Calculated properties

Calculations on La2C2Bi in C2/c with r²SCAN yield a reflectivity for light of wavelength 450 nm of 37 %, a reflectivity for light of wavelength 550 nm of 37 %, a reflectivity for light of wavelength 633 nm of 37 % and a reflectivity for light of wavelength 650 nm of 37 %.
With r²SCAN, we obtain for ZnPt5Mg2B2 in P4/mbm a reflectivity for light of wavelength 450 nm of 53 %, a reflectivity for light of wavelength 550 nm of 54 %, a reflectivity for light of wavelength 633 nm of 55 % and a reflectivity for light of wavelength 650 nm of 56 %.
With r²SCAN, we obtain for ScAu2Zn in P4/mmm a reflectivity for light of wavelength 450 nm of 53 %, a reflectivity for light of wavelength 550 nm of 56 %, a reflectivity for light of wavelength 633 nm of 57 % and a reflectivity for light of wavelength 650 nm of 59 %.
With r²SCAN, we obtain for Ag2PdF in P4/mmm a reflectivity for light of wavelength 450 nm of 37 %, a reflectivity for light of wavelength 550 nm of 44 %, a reflectivity for light of wavelength 633 nm of 43 % and a reflectivity for light of wavelength 650 nm of 44 %.
With r²SCAN, we obtain for Y3CuS2 in Immm a reflectivity for light of wavelength 450 nm of 33 %, a reflectivity for light of wavelength 550 nm of 40 %, a reflectivity for light of wavelength 633 nm of 42 % and a reflectivity for light of wavelength 650 nm of 42 %.
Calculations on CrFe8 in I4/mmm with r²SCAN yield a reflectivity for light of wavelength 450 nm of 56 %, a reflectivity for light of wavelength 550 nm of 58 %, a reflectivity for light of wavelength 633 nm of 58 % and a reflectivity for light of wavelength 650 nm of 58 %.
Calculations on Al5CrHf in P4/mmm with r²SCAN yield a reflectivity for light of wavelength 450 nm of 48 %, a reflectivity for light of wavelength 550 nm of 48 %, a reflectivity for light of wavelength 633 nm of 49 % and a reflectivity for light of wavelength 650 nm of 49 %.
Calculations on Ti2AuAl in P4/mmm with r²SCAN yield a reflectivity for light of wavelength 450 nm of 44 %, a reflectivity for light of wavelength 550 nm of 45 %, a reflectivity for light of wavelength 633 nm of 51 % and a reflectivity for light of wavelength 650 nm of 52 %.
Calculations on In2Zr3HfC2 in P3m1 with r²SCAN yield a reflectivity for light of wavelength 450 nm of 47 %, a reflectivity for light of wavelength 550 nm of 51 %, a reflectivity for light of wavelength 633 nm of 50 % and a reflectivity for light of wavelength 650 nm of 50 %.
With r²SCAN, we obtain for ScY6S8 in Fm-3m a reflectivity for light of wavelength 450 nm of 4 %, a reflectivity for light of wavelength 550 nm of 23 %, a reflectivity for light of wavelength 633 nm of 61 % and a reflectivity for light of wavelength 650 nm of 66 %.
Calculations on PtTmGe2 in Immm with r²SCAN yield a reflectivity for light of wavelength 450 nm of 48 %, a reflectivity for light of wavelength 550 nm of 48 %, a reflectivity for light of wavelength 633 nm of 49 % and a reflectivity for light of wavelength 650 nm of 50 %.
Calculations on Mo3Ta5 in C2/m with r²SCAN yield a reflectivity for light of wavelength 450 nm of 53 %, a reflectivity for light of wavelength 550 nm of 54 %, a reflectivity for light of wavelength 633 nm of 56 % and a reflectivity for light of wavelength 650 nm of 57 %.
Calculations on HoPdSn in Pnma with r²SCAN yield a reflectivity for light of wavelength 450 nm of 38 %, a reflectivity for light of wavelength 550 nm of 44 %, a reflectivity for light of wavelength 633 nm of 50 % and a reflectivity for light of wavelength 650 nm of 51 %.
Calculations on Rh6WSc in P4/mmm with r²SCAN yield a reflectivity for light of wavelength 450 nm of 62 %, a reflectivity for light of wavelength 550 nm of 67 %, a reflectivity for light of wavelength 633 nm of 68 % and a reflectivity for light of wavelength 650 nm of 67 %.
Calculations on Pd3RuLa2Ge4 in P-4m2 with r²SCAN yield a reflectivity for light of wavelength 450 nm of 48 %, a reflectivity for light of wavelength 550 nm of 51 %, a reflectivity for light of wavelength 633 nm of 55 % and a reflectivity for light of wavelength 650 nm of 56 %.
With r²SCAN, we obtain for In2Ti5Sb in I4/mmm a reflectivity for light of wavelength 450 nm of 50 %, a reflectivity for light of wavelength 550 nm of 53 %, a reflectivity for light of wavelength 633 nm of 58 % and a reflectivity for light of wavelength 650 nm of 58 %.
Calculations on Hf2AsP in P63/mmc with r²SCAN yield a reflectivity for light of wavelength 450 nm of 45 %, a reflectivity for light of wavelength 550 nm of 46 %, a reflectivity for light of wavelength 633 nm of 49 % and a reflectivity for light of wavelength 650 nm of 51 %.
Calculations on AuCu3Sr2 in Fmmm with r²SCAN yield a reflectivity for light of wavelength 450 nm of 49 %, a reflectivity for light of wavelength 550 nm of 49 %, a reflectivity for light of wavelength 633 nm of 52 % and a reflectivity for light of wavelength 650 nm of 53 %.
With r²SCAN, we obtain for ZnAu4Mg5 in P4/mmm a reflectivity for light of wavelength 450 nm of 87 %, a reflectivity for light of wavelength 550 nm of 88 %, a reflectivity for light of wavelength 633 nm of 88 % and a reflectivity for light of wavelength 650 nm of 88 %.
Calculations on Pt4Mg7Y3 in C2/m with r²SCAN yield a reflectivity for light of wavelength 450 nm of 53 %, a reflectivity for light of wavelength 550 nm of 63 %, a reflectivity for light of wavelength 633 nm of 67 % and a reflectivity for light of wavelength 650 nm of 67 %.
With r2SCAN+rVV10, we obtain for AuCa2Sb in Amm2 a reflectivity for light of wavelength 450 nm of 41 %, a reflectivity for light of wavelength 550 nm of 45 %, a reflectivity for light of wavelength 633 nm of 40 % and a reflectivity for light of wavelength 650 nm of 41 %.
Calculations on Al5Zn7La in Imm2 with r²SCAN yield a reflectivity for light of wavelength 450 nm of 73 %, a reflectivity for light of wavelength 550 nm of 74 %, a reflectivity for light of wavelength 633 nm of 76 % and a reflectivity for light of wavelength 650 nm of 76 %.
Calculations on Bi2AuCa in P4/nmm with r2SCAN+rVV10 yield a reflectivity for light of wavelength 450 nm of 57 %, a reflectivity for light of wavelength 550 nm of 62 %, a reflectivity for light of wavelength 633 nm of 59 % and a reflectivity for light of wavelength 650 nm of 59 %.
Calculations on Pd5Ag4Au in P4/mmm with r²SCAN yield a reflectivity for light of wavelength 450 nm of 49 %, a reflectivity for light of wavelength 550 nm of 55 %, a reflectivity for light of wavelength 633 nm of 59 % and a reflectivity for light of wavelength 650 nm of 60 %.